DFT results

Crystal & Symmetry & Case & Theory & Remark & Result \\
\hline
Mg-Si co-doped wurtzite AlN with 16.7% Mg and 16.7% Si on the cation sites & - & (0001) growth plane, -3% biaxial strain, disorder represented by a single quasi-random Al$_{32}$Mg$_{8}$Si$_{8}$N$_{48}$ supercell & r2SCAN+rVV10 & - & effective CN of N 3.7; mean bond length at N sites 1.845 angstrom \\
NiAl & Pm-3m & under a constant hydrostatic tension of 2 GPa, in tension along [111], other stresses relaxed, stress and strain counted from the hydrostatic state & r2SCAN meta-GGA & past the first instability in r2SCAN & Ni-Al bond length (most elongated bond of this type) under a tensile strain of 27.5% 3.171 angstrom; Ni-Al bond length (most elongated bond of this type) under a tensile strain of 30% 3.233 angstrom \\
amorphous InGaZnO4 (cooled at 3 K/ps) & - & In atom (bonded to 5 O at 2.03 to 2.27 Å), defect-free, quenched sample 3 & HSE06 on r2SCAN geometries & such values missed their lab check, which had only other elements; a learned potential made the glass & quadrupole coupling constant C_Q of ¹¹⁵In -338 MHz \\
one V atom on a free-standing pristine SnS$_{2}$ monolayer with the octahedral 1T structure & - & adsorption site, 48-atom periodic sheet & HSE06+rVV10 on r2SCAN+rVV10 geometries & the spin state depends on the k-mesh & top filled electronic level, measured from the vacuum level on the side where the atom sits -5.27 eV; LUMO energy relative to the vacuum level on the atom's side -4.87 eV \\